Computed values

## cubic K2VNbO6 (No. 225)
WC results
calculated bandgap energy: 0.55 eV

## monoclinic ScTaO4 (No. 14), -2.4% equibiaxial strain in (001)
LAK results
calculated bandgap energy: 4.53 eV

## orthorhombic MgZn2S2Te (No. 44)
MACE-MPA-0 (machine-learned potential) results
mean atomic volume: 24.3 Å3/atom

## trigonal MnVSb2 (No. 164)
r²SCAN results
calculated bandgap energy: 0.00 eV

## tetragonal Bi2VAsO8 (No. 82), -0.8% equibiaxial strain in (110)
PBEsol results
remark: doubtful
hole effective mass m_h* harmonically averaged over directions: 1.226 mₑ

## trigonal Al4ZrC4 (No. 164)
BLYP results
calculated bandgap energy: 0.00 eV

## orthorhombic Ni4TiZrSi4 (No. 65)
optB88-vdW results
density of states N(E) averaged over approximately E_F ± 0.2 eV: 0.685 states/eV per atom

## orthorhombic PbHgSSe (No. 25)
PBEsol results
formation energy: -0.26 eV atom⁻¹

## cubic Li2LaSn (No. 225)
MACE-MPA-0 (machine-learned potential) results
formation energy: -0.49 eV atom⁻¹

## Sr3CaSe4 (Cmmm), -1.6% biaxial strain in the (001) plane
PBE results
unit-cell parameter a: 8.656 angstrom
lattice parameter b: 12.24 angstrom
lattice constant c: 4.445 angstrom
crystal density: 4.364 g/cc
mean NN distance: 3.044 angstrom
min. Se–1NN distance: 3.001 angstrom

## rhombohedral Hf3NbN4 (No. 166), -3% equibiaxial strain in (0001)
PBE results
unit-cell parameter a: 3.096 angstrom
lattice constant c: 32.05 angstrom
crystal density: 12.82 g/cc
mean NN distance: 2.221 angstrom
min. N–1NN distance: 2.204 angstrom
distance from nitrogen to the furthest atom in its first coordination sphere: 2.250 angstrom

## tetragonal Sr3Ti2SnO9 (No. 123)
MACE-MPA-0 (machine-learned potential) results
lowest Γ-point phonon frequency excluding acoustic modes (imaginary reported as negative): -166.7 1/cm